rhombohedral Sn2GaHgO6 (R3) (+2% isotropic strain within the (0001) plane) was studied in GGA-PBEsol, where its average volume per atom equals 13 Å³ per atom.